{"compound": "Mg₂BaAs₂", "space_group": "I4/mmm", "system": "neutral point defect Vac_As, 45-atom cell", "method": "HSE06", "remark": "doubtful: the k-mesh, or the interpolation on it, may be too coarse", "calculated largest gap near EF [eV]": 1.022}
{"compound": "NbTa₄VC₆", "space_group": "P3m1", "method": "r2SCAN", "lattice parameter along the a axis [Å]": 3.132, "cell length c [Å]": 15.25}
{"compound": "Ti2GeSi3", "space_group": "Pmm2", "system": "(110) surface, 4.5 Å film", "method": "r2SCAN+D3(BJ)+SOC", "E_vac − EF [eV]": 3.91}
{"compound": "Al₂Ga₃InN₆", "space_group": "P31m", "system": "(10-10) slab, 14.5 Å film", "method": "LDA", "EA [eV]": 4.33}
{"compound": "Ag₃Sr₂BaO₆", "space_group": "C2/m", "method": "PBEsol", "volume [Å^3/atom]": 15.1}
{"compound": "V₂CS₂", "space_group": "R-3m", "system": "point defect Bi_S, 1 in 14", "method": "r2SCAN+D3(BJ)", "substitution energy E_sub [eV]": 1.12}
{"compound": "NaGaO2", "space_group": "I-42d", "system": "(110) surface, 7.3 Å film", "method": "HSE06", "EA [eV]": 2.68}
{"compound": "Cd₂RbCsP₂", "space_group": "P-3m1", "system": "(11-20) slab, 4.4 Å film", "method": "PET-MAD-S 1.6 (machine-learned potential)", "γ_surf [J/m2]": 0.38}
{"compound": "gamma′-Co₃Ta", "method": "optB88-vdW", "electronic DOS in a window of about ±0.4 eV centered on the Fermi energy [states/eV per atom]": 0.996}
{"compound": "MgCeNi4", "space_group": "F-43m", "system": "Li substituting for Mg, 1 in 8", "method": "optPBE-vdW", "maximum local spin moment [μB]": 0.052}
{"compound": "InMg₂NaSe₄", "space_group": "I-42m", "system": "(1 0 0) slab, 9.4 Å film", "method": "r2SCAN", "γ_surf [J/m2]": 0.64}
{"compound": "L12 SnPt₃", "space_group": "Pm-3m", "system": "point defect Au_Sn, 1 in 8", "method": "r2SCAN+SOC", "substitution energy E_sub [eV]": 1.57}
{"compound": "Pd₃Se₂", "space_group": "Cmcm", "method": "HISS", "electronic DOS in a window of about ±0.2 eV centered on the Fermi energy [states/eV per atom]": 0.456}
{"compound": "Mo₂Nb₂TaSi₁₀", "space_group": "Fmmm", "system": "(0 0 1) slab, 11.4 Å film", "method": "r2SCAN", "E_vac − EF [eV]": 3.77}
{"compound": "CdK₂CsF₅", "space_group": "Immm", "method": "PBEsol", "heat of formation [eV atom⁻¹]": -2.57}
{"compound": "CrAuTe₂", "space_group": "R-3m", "system": "(11-20) slab, 9.9 Å film", "method": "LDA", "E_vac − EF [eV]": 5.17}
{"compound": "Sc2Ti2Sn2O", "space_group": "I4/mmm", "system": "Cl substituting for O, 1 in 5", "method": "r2SCAN", "lattice parameter along the a axis [Å]": 4.201, "cell length c [Å]": 15.01, "avg. dopant–NN distance (4 neighbors) [Å]": 2.310, "ΔV_atom/V_atom [%]": 2.974}
{"compound": "MoVTa₂C₂", "space_group": "P3m1", "method": "r2SCAN+SOC", "electronic DOS in a window of about ±0.4 eV centered on the Fermi energy [states/eV per atom]": 0.399}
{"compound": "corundum-type V₂O₃", "method": "HSE06", "maximum local spin moment [μB]": 1.897, "experimental value": "ordered moment = 1.2 μB (for V)"}
{"compound": "Ti₄Pb₃SrO₁₂", "space_group": "Amm2", "system": "point defect Al_Pb (site 1 of 3), 1 in 6", "method": "v2-sregTM", "remark": "doubtful: the moment doesn't fit the electron count, so bands are partly filled on this k-mesh", "calculated largest gap near EF [eV]": 2.196, "calculated energy separation between the highest filled and lowest empty states [eV]": 0.000}
{"compound": "KBr₃", "space_group": "R-3m", "system": "(11-20) slab, 10.6 Å film", "method": "HISS", "EA [eV]": 3.80}
{"compound": "Sn₆CuCo", "space_group": "R-3", "system": "(10-10) slab, 3.5 Å film", "method": "r2SCAN", "γ_surf [J/m2]": 0.55}
{"compound": "Cd₃SSe₂", "space_group": "P3m1", "system": "point defect Ga_Cd (site 3 of 6), 1 in 18", "method": "AM05", "remark": "doubtful: it includes the strain energy of another functional's geometry", "substitution energy E_sub [eV]": 0.68}
{"compound": "Zn₅Ag₅Ca₂", "space_group": "Pmmm", "method": "HISS", "electronic DOS in a window of about ±0.4 eV centered on the Fermi energy [states/eV per atom]": 0.359}